Simulation summary

crystal & symmetry & case & theory & result \\
\hline
third transition state in the aqueous cleavage of the Ge-O bond of GeF3-OSi(OH)3 (a cluster model of a silicate of Ge) by F⁻ & - & 3 further explicit waters, etchant at 1 mol/L, associative path; at this point: 2 H transfers & B3LYP-D4/C-PCM & Ge–O_LG distance (LG: leaving group) 1.958 Å; unsigned wavenumber of the imaginary mode 446 cm⁻¹ \\
the first transition state in the aqueous cleavage of the Ge-O bond of Ge(OH)3-OH by OH⁻ & - & 3 further explicit waters, etchant at 1 mol/L, associative path; at this point: Ge-O forms and H transfer & B3LYP-D4/C-PCM & Ge–O_LG distance (LG: leaving group) 1.801 Å; unsigned wavenumber of the imaginary mode 84 cm⁻¹; internuclear distance of the nascent Ge–O bond 2.229 Å; attack angle relative to the bond to the leaving group 82 deg \\
Cu & Fm$\bar{3}$m, no. 225 & Ge_Cu + O_i defect complex, 108-site supercell & DFT-r2SCAN & Ge–O distance in the lowest-energy configuration found 4.02 Å \\
Ge(GeH$_3$)$_2$(OH)-OGeH$_3$ (solvent: water) & - & before any attack on the bond shown by the dash & B3LYP-D4/C-PCM & Ge–O_LG distance (LG: leaving group) 1.813 Å \\
first transition state in the aqueous acid hydrolysis of the Ge-O bond of Ge(SiH$_3$)$_3$-OH (a cluster model of SiGe) with H$_3$O⁺ & - & 3 further explicit waters, etchant at 1 mol/L, associative path; at this point: Ge-O forms and H transfer & B3LYP-D4/C-PCM & Ge–O_LG distance (LG: leaving group) 1.919 Å; unsigned wavenumber of the imaginary mode 338 cm⁻¹ \\
IM2 in H2O-driven scission of the Ge–O bond of the GeO$_2$ model cluster Ge(OH)$_3$–OGe(OH)$_3$ in water & - & 2 further explicit waters, in pure water, associative path; at this point: adduct & B3LYP-D4/C-PCM & Ge–O_LG distance (LG: leaving group) 1.898 Å \\
transition state in the aqueous cleavage of the Ge-O bond of GeH(SiH3)2-OH (a cluster model of SiGe) by H2O2 (keeping its O-O bond) & - & 3 further explicit waters, etchant at 1 mol/L, direct path with no adduct; at this point: Ge-O forms, Ge-O breaks and 4 H transfers & B3LYP-D4/C-PCM & Ge–O_LG distance (LG: leaving group) 1.987 Å; unsigned wavenumber of the imaginary mode 259 cm⁻¹; internuclear distance of the nascent Ge–O bond 2.198 Å; attack angle relative to the bond to the leaving group 169 deg \\
gas-phase reaction GeH$_2$(OH)$_2$ + H$_2$O → GeH(OH)$_3$ + H$_2$ & - & - & ωB97X-D3(BJ) & new Ge–O bond length in the first product 1.76 Å; first-product Mayer bond order for the newly created Ge–O bond 1.10; Hirshfeld charge of Ge in the first product 0.57 e; distance between the two newly bonded H atoms in the second product 0.76 Å; order of the new H–H bond in the second reaction product from Mayer analysis 1.00 \\
first transition state in the aqueous cleavage of the Ge-O bond of GeH(SiH3)2-OH (a cluster model of SiGe) by OH⁻ & - & 3 further explicit waters, etchant at 1 mol/L, associative path; at this point: Ge-O forms and H transfer & B3LYP-D4/C-PCM & Ge–O_LG distance (LG: leaving group) 1.882 Å; unsigned wavenumber of the imaginary mode 712 cm⁻¹; internuclear distance of the nascent Ge–O bond 2.647 Å; attack angle relative to the bond to the leaving group 174 deg \\
first intermediate in the aqueous cleavage of the Ge-O bond of Ge(OGeH$_3$)$_2$(OH)-OGeH$_3$ (a cluster model of GeO$_2$) by F⁻ & - & 3 further explicit waters, etchant at 1 mol/L, associative path; at this point: adduct & B3LYP-D4/C-PCM & Ge–O_LG distance (LG: leaving group) 1.805 Å; new-bond length d(Ge–F) 1.924 Å; bond angle between the newly attached and departing groups 89 deg \\